DFT results

Calculations on a (010)-oriented surface of Al5PAs3Sb (Imm2) (8.2 Å film) with HSE yield a computed band-gap energy of 1.45 eV.

With PBE+D3(BJ), we obtain for a sheet of MnBiSbTe4 (R3m) (1 layer) a ΔE_f of -0.11 eV/atom.

With GGA-PBEsol, we obtain for a (10-10)-oriented surface of Ta2NbN3 (P-62m) (4.5 Å film) an electron work function of 4.62 eV.

With LDA, we obtain for a sheet of Sb6STe8 (C2/m) (1 layer) an ionisation energy of 5.00 eV.

Calculations on SrAuAs (Cmcm) (under +3% of biaxial strain in the (10-10) plane (on the ordered crystal's own axes)) with GGA-PBE yield an a-axis length of 4.660 Å, a unit-cell edge length b of 7.706 Å and a unit cell dimension c of 8.864 Å.

Calculations on GaAl5As5P (Cm) with LDA (remark: doubtful: it includes the strain energy of another functional's geometry) yield a mixing energy relative to GaAl5As6 and GaAl5P6 in the C2/m structure of 2.124 meV/atom.

Calculations on a (010) film of ordered Mg0.5Zn0.5O (about 11 Å thick ({10-10} on the underlying hexagonal axes), with Sn for the outermost Mg) with MS2 yield a computed minimum direct energy gap of 2.385 eV.

Calculations on N at the O position in reidite (zirconium orthosilicate) (I4_1/a) (6.25% N) with GGA-PBEsol yield an a-axis length of 4.749 Å, a unit cell dimension c of 10.49 Å, a mean separation between the doped site and its nearest neighbour (NN) of 1.731 Å and a relative change in mean atomic volume of 0.825 %.